| formula | symmetry | functional | result |
|---|---|---|---|
| monoclinic C3Si4Sn3 | Cm, No. 8 | r2SCAN | formation energy 0.37 eV/atom |
| tetragonal H2Rb2S | I4/mmm, No. 139 | DSH | computed band gap 5.36 eV |